- Cs4Sn3PbF12 [Im-3m, no. 229]: PBE (remark: doubtful: it includes the strain energy of another functional's geometry) energy of mixing from CsPbF3 and CsSnF3 in the Pm-3m structure 0.296 meV/atom